Calculated properties

At the LAK ΔSCF on r2SCAN geometries level, an O atom (neighbours Zn at 1.85 Å (which has 4 O), Zn at 1.91 Å (4 O), Zn at 1.94 Å (4 O); 3.01 Å from the defect) at an O vacancy holding one H (charge -1; as H on metal; the missing O was bonded to 2 In, 1 Ga and 1 Zn; nearest metals In at 2.0 Å, In at 2.2 Å, Zn at 2.5 Å, Ga at 3.0 Å and Zn at 3.1 Å) in a-In–Ga–Zn–O with cation ratio In:Ga:Zn = 2:1:3 (remark: not checked against measurements; a learned potential made the glass; metals trap two of the electrons, and in HSE06 such forms are almost never as stable as charge +1; without the cell's charged background, about 0.2 eV higher per unit of positive charge) shows an E$_B$(O 1s) − ⟨E$_B$(O 1s, defect-free film)⟩ of -0.63 eV.
At the binary-encounter-Bethe (BEB) theory on G0W0 levels//ωB97X-D3(BJ) level, gaseous Cu(vtms) (name: (vinyltrimethylsilane)copper) (remark: not checked against measurements) shows a maximum total electron ionization cross section σ$_{max}$ of 23.2 Å² and an electron kinetic energy at the ionisation cross-section peak (E$_{peak}$) of 72 eV.
At the r²SCAN level, F trapped at a vacancy of N in MoN (Pnma) (F next to 6 Mo and 2 N) shows an energy quantum of the softest of the three localised fluorine vibrations with the host held fixed of 31 meV, a second-lowest of the three local vibrational mode energies of F (host atoms fixed) of 39 meV and a ħω_max of the three F modes (fixed host) of 42 meV.
At the DD-PBE0 on r2SCAN geometries level, an Ag-atom interstitial in amorphous SiCN:H film material with hydrogen concentration of 39 at.% (charge state q = +1, arithmetic mean over cells) (remark: not checked against measurements; the glass is a bond-switching model) shows a barrier for 10 Å migration out of its deepest site of 1.13 eV.
According to optB88-vdW//rev-vdW-DF2, the reaction Ru(PhEt)(chd)* → Ru(cyclo[C(CH2CH2)CHCHCHCHCH])(chd)* + H* on Ru(10-15) precovered with 11.8 H per nm² (1.69 nm² cell, PhEt: ethylbenzene, chd: 1,3-cyclohexadiene) (remark: the same calculation in rev-vdW-DF2 missed its lab check on clean surfaces' barriers; any barrier to entering the layer is left out) has a transition-state energy relative to the gas-phase reactant of -2.55 eV.
According to TASK on r2SCAN+rVV10 geometries, 2H-WSe$_2$:Sb (P63/mmc, 6.25% Se-site substitution, [Sb] = 2.0×10²¹ cm⁻³) (bulk layered compound, periodic impurities in the neutral charge state, lattice vectors from r2SCAN+rVV10 before doping, SOC off) (remark: not checked against measurements) has a total spin moment per impurity of 0.77 μ_B, an atom-resolved magnetic moment M(Sb) of 0.11 μ_B and a magnetic moment on the atoms neighboring Sb of 0.28 μ_B.
At the transition-state theory with Eckart tunneling on PBE0-D3(BJ)//ωB97X-D3(BJ) level, the gas-phase abstraction Ir(Me-amd)(CO)2 + H → Ir(CH3NC(CH2)NCH3)(CO)2 + H2 (Me-amd: N,N'-dimethylacetamidinate) (remark: not checked against measurements; the pair may be trapped as a complex) shows a log10 k$_{HPL}$ at 100 °C (k in cm³/molecule/s) of -13.6, a log10 k$_{HPL}$ at 200 °C (k in cm³/molecule/s) of -13.1, a log10 k$_{HPL}$ at 300 °C (k in cm³/molecule/s) of -12.7 and a log10 k$_{HPL}$ at 400 °C (k in cm³/molecule/s) of -12.4.
At the HSE06 on r2SCAN geometries level, an O atom (bonded to 2 In and 1 Zn; 3.49 Å from the defect) at interstitial H (charge -1; as H on metal; nearest metals Zn at 1.6 Å, Zn at 1.6 Å, In at 2.9 Å, In at 2.9 Å and In at 3.2 Å) in a-InZnO (In:Zn = 1:1) (remark: such values missed their lab check; a learned potential made the glass; usually not the lowest form at this charge; includes a lasting rearrangement of the glass) shows an electric quadrupole coupling constant C_Q of the O-17 nucleus of 5.71 MHz.
At the r2SCAN+rVV10 level, the etch step (*O)2Si(OH)2 + HF(g) → (*O)SiF(OH)2 + *OH (HF breaking the Si-O back bond) on a-SiO$_2$ surface, OH coverage 4.1 nm⁻² (four-coordinate silicon site, initial bond distances to oxygen 1.60, 1.63, 1.64 and 1.64 Å, 1.45 nm² cell) (remark: this method missed its lab check on barriers; one patch of a glass that a learned potential made; one site of one small amorphous model; the surface is metastable, as it has a lower form) shows an activation energy from the adsorbed state of 1.13 eV and a backward reaction barrier of 0.93 eV.
At the r²SCAN level, a P self-interstitial in cubic InP (F-43m, #216) (net spin moment: 0 μB for charge +1, 1 μB for charge 0) (remark: a lower electronic state was found; one vibration describes it poorly; such barriers missed their lab check, and real ones can be far lower) shows a classical h⁺ capture barrier (CCD curve crossing, q$_{initial}$ = 0) of 0.00 eV.
At the r2SCAN on r2SCAN+rVV10 geometries level, a surface N atom (bonded to 3 Ga, and to F of the adsorbate; 0.1 Å below the adsorbate-free surface's top heavy atom) beside reacted SF6 (split into F3S (on N), F (on N) and 2 × F (on Ga)) on bare GaN(10-10) (coverage 1.01 per nm²) (remark: other products may be lower; less sure, as electrons probably drifted into a level that the hole pulls down) shows a Bader atomic charge q(N) in the core-hole final state, hole charge counted of -0.68 e.
According to HSE06-D3(BJ)//r2SCAN+rVV10, the reaction Ga* + F* + H2(g) → GaH* + HF(g) at a top Ga atom (originally bonded to 5 F) on 5-coordinated surface site of GaF$_3$ (01-12) (2.01 nm² slab cell) (remark: not checked against measurements; a state may be metastable) has a reaction energy of ligand uptake of 1.12 eV.